Computed values

formula  symmetry  theory  remark  result
fluorite-type PtSn2  -  RPBE + Boltzmann transport with electron-phonon scattering  the same calculation in r2SCAN missed its lab check  phonon contribution to the electrical resistivity at 295 K 12.8 μΩ-cm; electron mean free path λ at 295 K, from the ρλ product and the phonon-limited resistivity 10.9 nm
CsCl-type YAu  -  r2SCAN + Boltzmann transport with electron-phonon scattering  this method missed its lab check  phonon contribution to the electrical resistivity at 295 K 26.4 μΩ-cm; electron mean free path λ at 295 K, from the ρλ product and the phonon-limited resistivity 4.59 nm
L10 PtZn  P4/mmm  PBEsol + Boltzmann transport with electron-phonon scattering  the same calculation in r2SCAN missed its lab check  phonon-limited electrical resistivity along a at 295 K 3.52 μΩ-cm; ρph along the c axis at 295 K 2.34 μΩ-cm; phonon-limited electrical resistivity at 295 K from the direction-averaged conductivity 3.01 μΩ-cm; electron mean free path λ at 295 K, from the ρλ product and the phonon-limited resistivity 35.1 nm
B2 OsAl  -  r2SCAN + Boltzmann transport with electron-phonon scattering  this method missed its lab check  phonon contribution to the electrical resistivity at 295 K 6.47 μΩ-cm; electron mean free path λ at 295 K, from the ρλ product and the phonon-limited resistivity 8.63 nm